Calculations on Ba_{Ag} in BaAg2O2 (I41/amd, No. 141) (μi fixed by the host's decomposition phases) with r2SCAN with HSE06 band edges yield a defect formation energy at the valence band maximum (q = +1) of 0.16 eV.
With r²SCAN, we obtain for Ni2RhIr (I-4m2, No. 119) a zz component of the Rh electric-field-gradient tensor in its principal axis system of -0.19 ×10²¹ V/m², a η of the EFG at Rh of 0.42, a zz component of the Ir electric-field-gradient tensor in its principal axis system of 0.82 ×10²¹ V/m², a η of the EFG at Ir of 0.26, an Ir quadrupolar coupling magnitude of 16.1 MHz and a frequency of the uppermost Ir NQR line of 8.14 MHz.
Calculations on ScHf2Pt2 (P4/mbm) with r²SCAN yield a zz component of the Hf electric-field-gradient tensor in its principal axis system of 16.5 ×10²¹ V/m² and a η of the EFG at Hf of 0.34.
With HSE06 + SOC, we obtain for hole carriers in SrLuCuS3 (Cmcm, No. 63) a peak relaxation-time-normalized power factor at 300 K of 8.3 ×10¹⁰ W/(m K² s), a peak relaxation-time-normalized power factor at 600 K of 25 ×10¹⁰ W/(m K² s) and a peak relaxation-time-normalized power factor at 900 K of 41 ×10¹⁰ W/(m K² s).
With r²SCAN, we obtain for Ti4Mn3Cu (P4/mmm, No. 123) a magnetic Curie temperature of 630 K and a magnon energy bandwidth of 433 meV.
With r2SCAN + SOC, we obtain for WCrRh6 (P4/mmm, No. 123) an orbital magnetic moment of chromium with spins along c of 0.014 μB and an orbital moment per Cr atom (M ∥ a) of 0.015 μB.
With r²SCAN, we obtain for Ta2Ni2Pt (P4/mbm, No. 127) a η of the EFG at Ta of 0.76.
With r²SCAN, we obtain for calcium oxalate (Pmna, No. 53) a conduction-band Fröhlich electron–phonon coupling constant of 9.29.